Calculated properties

[ωB97M-V//ωB97X-D3(BJ)] reaction of SiF(OH)₃ with H₂O to form Si(OH)₄ and HF in the gas phase: ΔH of reaction at 298 K = 38.5 kJ/mol, reaction free energy ΔG at 100 °C and 1 bar = 46.6 kJ/mol, reaction free energy ΔG at 200 °C and 1 bar = 48.6 kJ/mol, reaction free energy ΔG at 300 °C and 1 bar = 50.5 kJ/mol, reaction free energy ΔG at 400 °C and 1 bar = 52.2 kJ/mol
[a mean-field microkinetic model on r2SCAN+rVV10//rev-vdW-DF2 (worse than guessing on published processes)] thermal ALD of Cu on the (111) surface of Cu with an Cu(P(CH₃)₃)(acac) pulse then an O₂ pulse, doses: 10 Pa for 2 s then 100 Pa for 10 s, with 5 s purges, acac: acetylacetonate (remark: this model missed its lab check; the growth of metal is probably false, as such processes give oxides; the model has no sink for the precursor's carbon, so any that stays limits growth; no sign that the precursor is stable; saturation is unsure, as dense layers rebuild the surface; near this end, growth that counts as self-limited may still rise with the dose): highest temperature of the ALD window, scanned from 50 to 400 °C = 200 °C